Computed values

Q: What does PBEsol give for the band of the symmetric Mo-Si stretch of SiH bonded to three Mo (one mode per cell) at the reacting site after the step SiH3(NiPr2) → SiH3* + NiPr2* on bare Mo(110) surface (1.1 nm² surface cell) (remark: such values missed their lab check in r2SCAN+rVV10; the product may have lower forms)?
A: The band position (harmonic approximation) is 369 1/cm.

Task: estimate the r2SCAN+rVV10 result for the band of the bend of OH bonded to Hf and Si (mixed with the Si-O stretch of OH bonded to Si; bend of OH bonded to Si; the higher in wavenumber of 2 such; 2 modes per cell) at the reacting site before the step Hf-O-H* + GaMe3 → Hf-O-GaMe2* + CH4 (earlier: HfCl4 binds at O-H and loses Cl as HCl, then H2O replaces the grafted group's Cl with OH, releasing HCl (three times)) on α-cristobalite SiO2(101) with 4.9 single silanols per nm² (1.6 nm² cell) (remark: such values missed their lab check in r2SCAN+rVV10).
Answer: intensity-weighted band center in the harmonic approximation 1004 1/cm

Task: estimate the RPBE at r2SCAN's lattice result for As on C's site next to interstitial C in C [Fd-3m] (charge +2, C1 but nearly Cs symmetry, local vibrational mode: the 2nd highest of 3 found about its light atoms).
Answer: harmonic wavenumber ν̃ 1633 1/cm

Task: estimate the PBEsol result for the band of the bend of SiH bonded to three Si (4 modes per cell) beside the reacting site before the step SiH2Cl2(g) → SiHCl2* + H* (at two bonded surface atoms (bare Si and bare Si)) on otherwise hydrogen-covered silicon (110) face (1.3 nm² surface cell).
Answer: intensity-weighted band center in the harmonic approximation 595 1/cm

Task: estimate the HSE06 at r2SCAN's lattice result for Al on Ga's site next to Si on Ga's site in wurtzite GaN [P63mc] (charge +1, Cs symmetry, local vibrational mode: the 2nd highest of 9 found about its light atoms, mainly a stretch of N-Si) (remark: further local modes may be missing; may lie within the host's longitudinal optical band).
Answer: harmonic wavenumber ν̃ 782 1/cm

Q: What does r2SCAN+rVV10 give for the band of the bend of NH bonded to two Si (the higher in wavenumber of 2 such; 2 modes per cell) at the reacting site before the step O-H* + HfCl4 → O-HfCl3* + HCl on β-Si3N4(0001) with OH and NH coverages of 6.0 and 6.0 nm⁻² (1.5 nm² surface cell) (remark: such values missed their lab check in r2SCAN+rVV10)?
A: The intensity-weighted band center in the harmonic approximation is 1193 1/cm and the harmonic frequency of the deuterated isotopologue (D replacing H) is 1013 1/cm.

Q: What does r2SCAN give for the Ga(Sn)-H(i) complex in rutile SnO2 (charge 0, Cs symmetry, local vibrational mode: the 3rd highest of 4, a bend or wag of H across its bond to O)?
A: The harmonic wavenumber ν̃ is 883 1/cm and the ω_harm (¹⁶O→¹⁸O, one O at 0.98 Å from defect H) is 879 1/cm.

Task: estimate the r2SCAN+rVV10 result for the band of the skeletal bend at C bonded to two C and N (mixed with the skeletal bend at CH bonded to two C; skeletal bend at Hf bonded to N and six O; the 3rd highest in wavenumber of 3 such; one mode per cell) at the reacting site after the step OH* + aniline → NHPh* + H2O on hydroxylated (-111) surface of monoclinic HfO2 with 2.3 terminal OH/nm² and 2.3 bridging OH/nm² (1.3 nm² surface cell) (remark: such values missed their lab check in r2SCAN+rVV10; the product may have lower forms).
Answer: band position (harmonic approximation) 496 1/cm and harmonic frequency of the deuterated isotopologue (D replacing H) 449 1/cm

Q: What does r2SCAN+rVV10 give for the band of the umbrella of CH3 bonded to Al (one mode per cell) at the reacting site before the step Cl* + AlMe2* → AlMe2Cl (earlier: AlMe2Cl monomer dissociates at its bond to Cl) on bare Rh(111) surface (1.0 nm² surface cell) (remark: such values missed their lab check in r2SCAN+rVV10)?
A: The band position (harmonic approximation) is 1183 1/cm and the harmonic frequency of the deuterated isotopologue (D replacing H) is 930 1/cm.

Task: estimate the r2SCAN+rVV10 result for the band of the rock of CH3 bonded to Si (mixed with the antisymmetric Si-C stretch of CH3 bonded to Si; the 3rd highest in wavenumber of 4 such; 2 modes per cell) at the reacting site after the step SiMe3(NMe2) → SiMe3* + NMe2* on bare InP(110) surface with no adsorbates (1.5 nm² surface cell) (remark: the product may have lower forms).
Answer: intensity-weighted band center in the harmonic approximation 754 1/cm

Q: What does r2SCAN+rVV10 give for the band of the symmetric Ru-Si stretch of SiH bonded to three Ru (one mode per cell) at the reacting site before the step SiH2* → SiH* + H* (earlier: SiH4 dissociates at its bond to H, then the fragment gives H to the face) on bare Ru(0001) surface (1.0 nm² surface cell) (remark: such values missed their lab check in r2SCAN+rVV10; one H had left the Si atom beforehand, which the equation doesn't show)?
A: The band position (harmonic approximation) is 429 1/cm and the harmonic frequency of the deuterated isotopologue (D replacing H) is 422 1/cm.

Q: What does rev-vdW-DF2 give for the band of the antisymmetric C-H stretch of CH3 bonded to Si (2 modes per cell) at the reacting site after the step SiMe3(NMe2) → SiMe3* + NMe2* on bare W(110) surface (1.1 nm² surface cell) (remark: such values missed their lab check in r2SCAN+rVV10; the product may have lower forms)?
A: The intensity-weighted band center in the harmonic approximation is 3000 1/cm.

Task: estimate the r2SCAN+rVV10 result for the band of the In-Cl stretch of Cl bonded to In (one mode per cell) at the reacting site after the step MoO2Cl2 → MoO2Cl* + Cl* on bare InAs(110) surface with no adsorbates (1.6 nm² surface cell) (remark: the product may have lower forms).
Answer: band position (harmonic approximation) 320 1/cm

Task: estimate the RPBE at r2SCAN's lattice result for the Ag(Cd)-P(Te) complex in zinc-blende CdTe (charge -1, C3v symmetry, local vibrational mode: the 2nd highest of 2).
Answer: vibrational wavenumber in the harmonic approximation using a cell with 64 sites and a single k point 256 1/cm

Q: What does r2SCAN give for As on Ga's site next to B on Ga's site in zinc-blende GaAs [F-43m] (charge +1, Cs symmetry, local vibrational mode: the 3rd highest of 3)?
A: The harmonic wavenumber ν̃ is 489 1/cm, the vibrational wavenumber in the harmonic approximation using a cell with 64 sites and a single k point is 501 1/cm and the harmonic wavenumber ν̃ after ¹¹B → ¹⁰B isotope substitution of the defect boron atom is 511 1/cm.

Q: What does RPBE at r2SCAN's lattice give for the N(O)-Y(Zr) complex in ordered Hf0.5Zr0.5O2 [Pc] (polar orthorhombic phase, Hf and Zr in alternate (001) planes, charge +1, at a 3-fold site of O, C1 symmetry, local vibrational mode: the only one, mainly a stretch of O-N) (remark: its lab check passed, but had no case like this)?
A: The harmonic wavenumber ν̃ is 1022 1/cm.

Q: What does PBEsol give for the band of the bend of CH bonded to two C and Ru (the 2nd highest in wavenumber of 6 such; one mode per cell) at the reacting site after the step RuCp2 → Ru(C5H5)* + C5H5* on bare Cu(111) surface (0.9 nm² surface cell) (remark: such values missed their lab check in r2SCAN+rVV10; the product may have lower forms)?
A: The band position (harmonic approximation) is 1214 1/cm.